Simulation summary

We ran optPBE-vdW on GaGeSb (R-3m) and found that its volume is 28.4 Å³/atom.